DFT results

Calculations on wurtzite-structure GaN containing 8.33 at.% zinc and 8.33 at.% hafnium relative to total cations ((0001) epitaxial film, -2% biaxial strain, alloy modeled by one Ga40Zn4Hf4N48 SQS) with LDA (remark: not checked against measurements) yield a static dielectric constant perpendicular to c at fixed strain of 9.94 and a static k value along c at fixed strain of 11.81. With GGA-PBEsol, we obtain for Sc-substituted wurtzite AlN (16.7% cation-site substitution) ((0001) epitaxial film, -3% biaxial strain, alloy modeled by one Al40Sc8N48 SQS) (remark: not checked against measurements) a static dielectric constant perpendicular to c at fixed strain of 8.86 and a static k value along c at fixed strain of 10.50. Calculations on wurtzite AlN with Sc on 8.33% of the cation sites (stress-free, one quasi-random Al44Sc4N48 cell) with GGA-PBEsol yield a static dielectric constant perpendicular to c at fixed strain of 8.70 and a static k value along c at fixed strain of 10.67. Calculations on Hf/C co-substituted wurtzite Al0.75Sc0.25N (4.17% of cation sites Hf, 4.17% of anion sites C) (fully relaxed, single Al34Sc12Hf2C2N46 SQS) with r²SCAN+rVV10 yield a static dielectric constant perpendicular to c at fixed strain of 9.35 and a static k value along c at fixed strain of 13.63. With r²SCAN, we obtain for wurtzite-structure AlN containing 16.7 at.% zinc and 16.7 at.% silicon relative to total cations ((0001) epitaxial film, +3% biaxial strain, alloy modeled by one Al32Zn8Si8N48 SQS) (remark: not checked against measurements) a static dielectric constant perpendicular to c at fixed strain of 9.46 and a static k value along c at fixed strain of 10.23. Calculations on wurtzite-structure AlN containing 8.33 at.% zinc and 8.33 at.% silicon relative to total cations ((0001) epitaxial film, +2% biaxial strain, alloy modeled by one Al40Zn4Si4N48 SQS) with LDA (remark: not checked against measurements) yield a static dielectric constant perpendicular to c at fixed strain of 8.85 and a static k value along c at fixed strain of 10.42. With GGA-PBEsol, we obtain for wurtzite AlN co-doped with 12.5% Mg and 12.5% Hf on the cation sublattice, with the dopants restricted to every other basal plane (fully relaxed Al36Mg6Hf6N48 supercell) a static dielectric constant perpendicular to c at fixed strain of 9.32 and a static k value along c at fixed strain of 11.15. With LDA, we obtain for wurtzite GaN with Nd on 25% of the cation sites (stress-free, one quasi-random Ga36Nd12N48 cell) (remark: not checked against measurements) a static dielectric constant perpendicular to c at fixed strain of 12.85 and a static k value along c at fixed strain of 15.16. Calculations on wurtzite-structure Al0.75Sc0.25N containing 4.17 at.% zinc and 4.17 at.% silicon relative to total cations (fully relaxed, single Al32Sc12Si2Zn2N48 SQS) with r²SCAN yield a static dielectric constant perpendicular to c at fixed strain of 9.29 and a static k value along c at fixed strain of 12.24. Calculations on AlN (wurtzite), Sc content 25% of all cation sites, adjacent basal planes filled in turn by Sc (fully relaxed Al36Sc12N48 supercell) with r²SCAN+rVV10 yield a static dielectric constant perpendicular to c at fixed strain of 9.38 and a static k value along c at fixed strain of 10.30. With LDA, we obtain for wurtzite AlN with La on 16.7% of the cation sites, with the dopants filling adjacent basal planes in turn (stress-free, Al40La8N48 cell) a static dielectric constant perpendicular to c at fixed strain of 12.79 and a static k value along c at fixed strain of 13.09. Calculations on Y-substituted wurtzite Al0.67Sc0.33N (8.33% cation-site substitution) ((0001) epitaxial film, -1% biaxial strain, alloy modeled by one Al28Sc16Y4N48 SQS) with GGA-PBEsol (remark: not checked against measurements) yield a static dielectric constant perpendicular to c at fixed strain of 10.59 and a static k value along c at fixed strain of 14.24. With LDA, we obtain for wurtzite-structure AlN containing 6.25 at.% zinc and 2.08 at.% tungsten relative to total cations (fully relaxed, single Al44Zn3WN48 SQS) a static dielectric constant perpendicular to c at fixed strain of 8.59 and a static k value along c at fixed strain of 10.61. Calculations on wurtzite-structure AlN containing 8.33 at.% calcium and 8.33 at.% hafnium relative to total cations ((0001) epitaxial film, +2% biaxial strain, alloy modeled by one Al40Ca4Hf4N48 SQS) with LDA (remark: not checked against measurements) yield a static dielectric constant perpendicular to c at fixed strain of 9.40 and a static k value along c at fixed strain of 12.30. Calculations on wurtzite-structure AlN containing 8.33 at.% strontium and 8.33 at.% zirconium relative to total cations (fully relaxed, single Al40Sr4Zr4N48 SQS) with r²SCAN yield a static dielectric constant perpendicular to c at fixed strain of 9.42 and a static k value along c at fixed strain of 11.85. With r²SCAN+rVV10, we obtain for wurtzite GaN with Ge on 12.5% of the cation sites and compensating vacancies on 4.17% of the cation sites (stress-free, one quasi-random Ga40Ge6N48 cell) (remark: not checked against measurements) a static dielectric constant perpendicular to c at fixed strain of 9.77 and a static k value along c at fixed strain of 10.78. Calculations on wz-GaN:Sc (41.7 at.% of cations) with Sc in unbroken [0001] columns (fully relaxed Ga28Sc20N48 supercell) with r²SCAN (remark: not checked against measurements) yield a static dielectric constant perpendicular to c at fixed strain of 10.98 and a static k value along c at fixed strain of 13.52. Calculations on Hf/C co-substituted wurtzite AlN (4.17% of cation sites Hf, 4.17% of anion sites C) (fully relaxed, single Al46Hf2C2N46 SQS) with r²SCAN yield a static dielectric constant perpendicular to c at fixed strain of 8.19 and a static k value along c at fixed strain of 11.20. With LDA, we obtain for B-substituted wurtzite AlN (16.7% cation-site substitution) ((0001) epitaxial film, +3% biaxial strain, alloy modeled by one Al40B8N48 SQS) (remark: not checked against measurements) a static dielectric constant perpendicular to c at fixed strain of 10.02 and a static k value along c at fixed strain of 10.94. With r²SCAN, we obtain for Y-substituted wurtzite AlN (16.7% cation-site substitution) ((0001) epitaxial film, -2% biaxial strain, alloy modeled by one Al40Y8N48 SQS) (remark: not checked against measurements) a static dielectric constant perpendicular to c at fixed strain of 8.99 and a static k value along c at fixed strain of 10.84. Calculations on Si-doped wurtzite Al0.75Sc0.25N with Si on 6.25% of cation sites and charge-compensating vacancies on 2.08% of cation sites ((0001) epitaxial film, -3% biaxial strain, alloy modeled by one Al32Sc12Si3N48 SQS) with r²SCAN (remark: not checked against measurements) yield a static dielectric constant perpendicular to c at fixed strain of 9.07 and a static k value along c at fixed strain of 11.30. With GGA-PBEsol, we obtain for Zr-doped wurtzite Al0.75Sc0.25N with Zr on 18.8% of cation sites and charge-compensating vacancies on 6.25% of cation sites (fully relaxed, single Al24Sc12Zr9N48 SQS) a static dielectric constant perpendicular to c at fixed strain of 11.71 and a static k value along c at fixed strain of 31.75. With HSE, we obtain for wurtzite AlN with Sc on 33.3% of the cation sites, with the dopants confined to every second basal plane (stress-free, Al32Sc16N48 cell) a static dielectric constant perpendicular to c at fixed strain of 9.41 and a static k value along c at fixed strain of 11.28. With r²SCAN+rVV10, we obtain for In-substituted wurtzite AlN (8.33% cation-site substitution) ((0001) epitaxial film, -1% biaxial strain, alloy modeled by one Al44In4N48 SQS) (remark: not checked against measurements) a static dielectric constant perpendicular to c at fixed strain of 7.91 and a static k value along c at fixed strain of 9.28. With GGA-PBEsol, we obtain for wurtzite-structure AlN containing 8.33 at.% calcium and 4.17 at.% tantalum relative to total cations (fully relaxed, single Al42Ca4Ta2N48 SQS) a static dielectric constant perpendicular to c at fixed strain of 9.07 and a static k value along c at fixed strain of 10.97. Calculations on In-substituted wurtzite AlN (33.3% cation-site substitution) (fully relaxed, single Al32In16N48 SQS) with LDA yield a static dielectric constant perpendicular to c at fixed strain of 9.40 and a static k value along c at fixed strain of 10.75. Calculations on O-doped wurtzite Al0.67Sc0.33N with O on 6.25% of anion sites and charge-compensating vacancies on 2.08% of cation sites (fully relaxed, single Al31Sc16N45O3 SQS) with r²SCAN+rVV10 yield a static dielectric constant perpendicular to c at fixed strain of 9.23 and a static k value along c at fixed strain of 12.67. With GGA-PBEsol, we obtain for wurtzite GaN with Lu on 33.3% of the cation sites ((0001) film at -2% biaxial strain, one quasi-random Ga32Lu16N48 cell) (remark: not checked against measurements) a static dielectric constant perpendicular to c at fixed strain of 10.72 and a static k value along c at fixed strain of 12.53. Calculations on wurtzite AlN with La on 33.3% of the cation sites ((0001) film at +2% biaxial strain, one quasi-random Al32La16N48 cell) with r²SCAN+rVV10 (remark: not checked against measurements) yield a static dielectric constant perpendicular to c at fixed strain of 16.56 and a static k value along c at fixed strain of 18.61. With GGA-PBEsol, we obtain for wurtzite GaN with Be on 8.33% of the cation sites and Si on 8.33% of the cation sites (stress-free, one quasi-random Ga40Be4Si4N48 cell) (remark: not checked against measurements) a static dielectric constant perpendicular to c at fixed strain of 10.22 and a static k value along c at fixed strain of 11.53. With GGA-PBEsol, we obtain for wurtzite ZnO with S on 2.08% of the anion sites (stress-free, Zn48O47S cell) (remark: not checked against measurements) a static dielectric constant perpendicular to c at fixed strain of 10.07 and a static k value along c at fixed strain of 10.94. Calculations on wurtzite Al0.75Sc0.25N with Hf on 6.25% of the cation sites and compensating vacancies on 2.08% of the cation sites ((0001) film at +2% biaxial strain, one quasi-random Al32Sc12Hf3N48 cell) with r²SCAN (remark: not checked against measurements) yield a static dielectric constant perpendicular to c at fixed strain of 9.81 and a static k value along c at fixed strain of 16.48.